First-principles data

| crystal | symmetry | functional | remark | formation energy [eV/atom] |
|---|---|---|---|---|
| B4AlP3As2 | Imm2, no. 44 | r2SCAN meta-GGA | - | -0.3 |
| In2O | R-3m, no. 166 | SCAN | doubtful: it includes the strain energy of another functional's geometry | -0.8 |
| Pd2CuGa | P4/mmm, no. 123 | PET-OMat-S (machine-learned potential) | - | -0.5 |
| Ti4ReSe8 | C2/m, no. 12 | SOGGA | doubtful: it includes the strain energy of another functional's geometry | -1.0 |
| Zr2HfTaC2N2 | C2/m, no. 12 | r2SCAN meta-GGA | - | -1.4 |
| PbSnSeTe | P2/m, no. 10 | SOGGA | - | -0.4 |
| NbPt2 | Immm, no. 71 | DFT-LDA | doubtful: it includes the strain energy of another functional's geometry | -0.7 |
| Ag8Ni | I4/mmm, no. 139 | DFT-LDA | doubtful: it includes the strain energy of another functional's geometry | 0.1 |
| TaPd6Bi | P4/mmm, no. 123 | SevenNet-0 (machine-learned potential) | - | -0.4 |
| Ta3NbN5 | Cm, no. 8 | r2SCAN meta-GGA | - | -1.3 |
| BiAs2Te3 | P-3m1 | HSE06+D3(BJ) | doubtful: it includes the strain energy of another functional's geometry | 0.0 |
| Pb5Se5Te | C2/m, no. 12 | MACE-MPA-0 (machine-learned potential) | - | -0.4 |